Simulation summary

Q: What does HSE06 hybrid DFT give for Cd substituting for Sn in Ti6PtSn2 (space group P-62m) (1 in 6)?
A: The mean density of states in a window of roughly ±0.4 eV centred on EF is 0.676 states/eV per atom.

Q: What does HSE06 hybrid DFT give for Au2Cu (space group P-62m)?
A: The calculated band gap Eg is 0.00 eV.

Task: estimate the r2SCAN meta-GGA result for a vanadium substitutional on Zr in Ga2PtZr2 (space group P4/mbm) (1-in-12 replacement).
Answer: mean density of states in a window of roughly ±0.4 eV centred on EF 0.396 states/eV per atom, spin polarisation in the vicinity of the Fermi level 0.51 % and largest local magnetic moment (spin contribution) 1.902 μ_B

Q: What does DFT (PBEsol) give for the (100) surface of Rb2Si2Se5 (space group C2/c) (7.9 Å film)?
A: The mean distance to the closest neighbouring atom is 2.478 Å, the film thickness (nucleus to nucleus) is 5.516 Å and the minimum interatomic distance is 2.179 Å.

Q: What does r2SCAN meta-GGA give for a neutral Zn-on-As antisite defect (next to 1 Hf, 2 La and 3 Zn) in HfZnLaAs3 (space group P2_1/m) (24-atom supercell, elemental reference states)?
A: The defect formation energy is 2.54 eV.

Q: What does HSE06 hybrid DFT give for a (110) film of FeNi (~10 Å thick ({110} of the parent cubic lattice), outermost Fe replaced by Mn) (remark: doubtful: the cells may be in different spin or electronic states, so their differences needn't come from the stated change)?
A: The total magnetic moment per atom is 2.02 Bohr magnetons per atom.

Task: estimate the SG4 result for the Pd2B(010) surface (space group Pnnm) (film thickness 12.7 Å).
Answer: electron work function 4.43 eV

Q: What does PET-OMat-S (machine-learned potential) give for AlTiLaGe2 (space group I-4m2)?
A: The elastic modulus C44 is 45.29 GPa, the Poisson's ratio from the Hill-averaged bulk and shear moduli is 0.278, the isotropic aggregate VP is 4.913 km/s, the polycrystalline transverse sound velocity is 2.725 km/s and the elastic-constant Debye temperature TD is 330.6 K.

Task: estimate the DD-r2SCANH result for a Cr substitutional on Mg in B8 MgTe (1-in-24 replacement) (remark: doubtful).
Answer: calculated maximum gap around the Fermi energy 1.251 eV and calculated E_LUMO − E_HOMO 1.251 eV
In experiments on undoped MgTe (zincblende, F-43m), the band gap is 3.4 eV (direct, low temperature).

Q: What does HSE06 hybrid DFT give for CdCaBaPAs (space group Cmc2_1) (remark: doubtful: it includes the strain energy of another functional's geometry)?
A: The formation energy is -1.08 eV per atom.

Q: What does HSE06 hybrid DFT give for the (11-20) surface of HfNbCN (space group P3m1) (4.7 Å film)?
A: The electron work function is 3.81 eV.

Q: What does HSE03 give for the (100) surface of ZrIrCu (space group Cmcm) (8.4 Å film) (remark: doubtful: it includes the strain energy of another functional's geometry)?
A: The surface energy is 2.02 J/m2.